Simulation summary

Crystal, Space group, Case, Functional, Remark, Result
"InGaZnO4 (amorphous, quench rate = 270 K/ps)", -, "Ga atom (bonded to 4 O; 3.66 Å from the defect) at an O vacancy (charge 0; the missing O was bonded to 1 In, 1 Ga and 2 Zn; nearest metals In at 1.6 Å, Zn at 1.8 Å, Ga at 2.3 Å, Zn at 2.8 Å and Ga at 3.4 Å)", r2SCAN, not checked against measurements; a learned potential made the glass; with the core hole its sign may differ, initial-state Ga 1s binding-energy shift (relative to its element's mean in the defect-free film) -0.17 eV; initial-state Ga 1s binding-energy shift (relative to the same atom without the defect) -0.05 eV
one Mo atom on free-standing monolayer h-BN with a single B vacancy, -, -, rev-vdW-DF2 on r²SCAN+rVV10 geometries, not checked against measurements; leaving the opening costs more, barrier to pass through the sheet from where it lands 2.09 eV
Rh self-diffusion along the coincidence interface of Rh(111) with N-terminated wurtzite AlN(000-1), -, "lattices matched 4:3 by surface cells, in-plane rotation 30°, AlN lattice strained to fit by -0.1% and -0.1%", PBEsol, the same calculation in r2SCAN missed its lab check; an idealized interface; may depend on the cell's width, formation energy of the Rh vacancy 0.63 eV; formation energy of the Rh self-interstitial 5.11 eV
the gas-phase reaction Zr(OMe)3(OtBu) → Zr(OH)(OMe)3 + Me2C=CH2, -, -, r²SCAN-D4//PBE0-D3(BJ), not checked against measurements, activation enthalpy at 298 K (one step) 228.5 kJ/mol
wurtzite CoO(0001) with 5.7 bridging OH per nm² (a model of cobalt's native oxide), -, "reaction [C5H7O2]* + Ru(EtCp)2 → EtCp* + [C5H7O2]Ru(EtCp)* (Ru(EtCp)2 = bis(ethylcyclopentadienyl)ruthenium) at a full inhibitor layer of acetylacetone (enol) (bound by Hacac + OH* → C5H7O2* + H2O; 2.8 per nm²), 1.40 nm² cell, gas at 10 Pa", transition-state theory on HSE06-D3(BJ)//r²SCAN+rVV10, "not checked against measurements; a structure isn't fully relaxed; from a constrained structure, not a true saddle; with estimated vibrations", log10 of the rate constant of the reaction from the adsorbed state in s⁻¹ (250 °C) -54.6
nitrogen substituted on the oxygen site at the 180° domain wall on (010) in ferroelectric Pca2_1 HfO2, -, "tetragonal mode in phase across the wall, in-register polar layers, -1 charge state, defect position (0.25, 0.75, 0.25) in nonpolar parent cell units, O site of coordination number 3, one defect every 106 Å² of wall, non-crossing wall motion (O within its cation tetrahedron)", LDA on r²SCAN+rVV10 geometries, not checked against measurements, barrier for the same area of wall without the defect 0.377 eV
4H-SiC, P63mc, "P on Si's site next to a vacancy of C, 4H polytype, charge +2, spin 1/2, on the quasi-cubic site of C and the quasi-cubic site of Si, about C3v symmetry, nucleus: Si with 4 C at 1.88 to 1.89 Å, 4.43 Å from the atom with the most spin, mean of 3 alike", r²SCAN on HSE06 geometries, -, net spin on the atom (in its Voronoi cell) 0.002 electrons
4H-SiC (space group P6₃mc) in which Ga replaces 6.25% of the C atoms (3.0×10²¹ cm⁻³), -, "dopants: neutral and periodic, site: hexagonal, neighbors: 4 Si, lattice: undoped r2SCAN, site symmetry: 3m, SOC: off", LAK on r²SCAN geometries, "not checked against measurements; another form is close in energy, and other methods may prefer it", magnetic moment per dopant 0.54 μB; magnetic moment on Ga 0.17 μB; magnetic moment on Ga's neighbors 0.11 μB
interstitial hydrogen in amorphous indium gallium zinc oxide (In:Ga:Zn = 3:2:1), -, mean over 5 sites in a 1 In + 1 Zn environment, HSE06, a learned potential made the glass; probably too shallow; leaves out levels buried in the valence band, filled Kohn-Sham level of H relative to the conduction band minimum (charge -1) -1.90 eV
hydroxylated α-cristobalite SiO2(101) surface with a single-silanol density of 4.9 OH/nm², -, "etch step (*CH2)(*O)2SiF + HCl(g) → (*O)2SiClF + *CH3 (HCl breaking the Si-C back bond; CH2 in place of one of the site's O neighbours), cell area 1.63 nm²", ωB97M-V//r²SCAN+rVV10, not checked against measurements, adsorption energy before reaction (negative if bound) -0.43 eV; reaction energy (from the separated reactants to the product) 0.22 eV
ScAl7N8, Cm, "phosphorus-for-aluminum substitution, chemically ordered alloy, 2a site, 4 N neighbors, mean bond length 1.91 Å", G0W0@r²SCAN + r²SCAN relaxation energies, a charge may not be stable; the host's gap may be too narrow; not converged with the cell's size; not checked against measurements, transition level above valence band (0/-1) 4.80 eV; transition level above valence band (-1/-2) 4.75 eV
antipolar orthorhombic (Pbca) ZrO2 with Al on 6.25% of the cation sites and compensating vacancies on 1.56% of the O sites, -, "clamped to the polar phase's (111) plane at -1% biaxial strain, in its own lowest orientation, one quasi-random Zr30Al2O63 cell", r²SCAN+rVV10, -, volume per cation site 33.18 Å³; mean in-plane stress (positive if tensile) -1.3 GPa
hydrogen-free silicon oxycarbide glass with 9 atomic percent carbon (simulated as Si42C10O64), -, "reaction Si-O + NH3 → Si-NH2 + H-O of one molecule with one Si-O bond, single typical site, bond length 1.61 Å, target Si coordination: 4 O, leaving O coordination: 2 Si, bond angle at O: 122°, molecule alongside but not yet reacted", r²SCAN+rVV10, the glass is a bond-switching model, distance from the attacked Si to the leaving O 1.66 Å; distance from the attacked Si to the molecule's N 1.90 Å; distance from the molecule's N to the transferred H 1.03 Å; distance from the leaving O to the transferred H 2.71 Å
aqueous etch step in which water breaks the Si-H bond of SiGeSn (modeled as the cluster Si(SiH3)(SnH3)(OH)-H), -, "microsolvated by 3 additional waters, in pure water, associative channel, not the lowest located", PBE0-D3(BJ)/SMD//B3LYP-D4, this method missed its lab check; a structure keeps a stray imaginary mode, Gibbs energy barrier at 25 °C (largest rise from the reactants or any minimum reached first) 101.6 kJ/mol
amorphous oxide with a metal composition of In:Ga:Zn = 1:3:2, -, "O atom (bonded to 1 In, 1 Ga and 1 Zn; 2.85 Å from the defect) at an O vacancy holding two H (charge 0; as two H on metals; the missing O was bonded to 2 Ga and 1 Zn; nearest metals Ga at 1.7 Å, Zn at 2.0 Å, Ga at 2.0 Å, Ga at 3.1 Å and In at 3.4 Å)", r2SCAN, not checked against measurements; a learned potential made the glass; with the core hole its sign may differ, initial-state O 1s binding-energy shift (relative to its element's mean in the defect-free film) -0.05 eV; initial-state O 1s binding-energy shift (relative to the same atom without the defect) 0.01 eV
Si–Si cleavage step in silicon wet etching by aqueous OH⁻ with N(CH3)4⁺ (cluster model Si(SiH3)F2-SiH3), -, "associative mechanism, 3 additional explicit waters, preformed etchant complex at 1 mol/L", ωB97M-V/C-PCM//B3LYP-D4, this method missed its lab check, "Gibbs energy of the reactant complex relative to the separated reactants (25 °C) 32.8 kJ/mol; Gibbs energy of the intermediate relative to the separated reactants (adduct, 25 °C) -64.1 kJ/mol; Gibbs energy of the second transition state relative to the separated reactants (Si-Si breaks and H transfer, 25 °C) -27.7 kJ/mol; Gibbs energy of the product complex relative to the separated reactants (25 °C) -184.4 kJ/mol"